According to HSE, SrMgF₄ in I4₁/a has a formation energy of -3.8 eV/atom. According to PET-MAD-S 1.6 (machine-learned potential), Li₂CdSiS₃Te in Cm has a formation energy of -1.0 eV/atom. According to HSE, LaYSbN₂ in I4mm (remark: doubtful: it includes the strain energy of another functional's geometry) has a formation energy of -0.7 eV/atom. According to PET-OMat-S (machine-learned potential), Ge₂Si₅C in Cmm2 has a formation energy of 0.2 eV/atom. At the AM05 level, HfCuSn in P4/nmm shows a formation energy of -0.2 eV/atom. At the GGA-PBEsol level, WMoSi₂ in Imm2 shows a formation energy of -0.2 eV/atom. According to PBEsol+D3(BJ), InGa₃N₂As₂ in R3m (remark: doubtful: it includes the strain energy of another functional's geometry) has a formation energy of 0.0 eV/atom. According to GGA-PBEsol, Ca₂RhCuN in P4/mmm has a formation energy of -0.5 eV/atom. At the PET-OMAD-S (machine-learned potential) level, InAlGaAs₂P in Cm shows a formation energy of -0.3 eV/atom. According to r²SCAN, Mo₂RuAl₃ in P6₃/mmc has a formation energy of -0.3 eV/atom. At the optPBE-vdW level, GaAu2Cu9 in P-3m1 shows a formation energy of 0.0 eV/atom. According to GGA-PBEsol, Ti₃Ge in Cmcm has a formation energy of -0.5 eV/atom.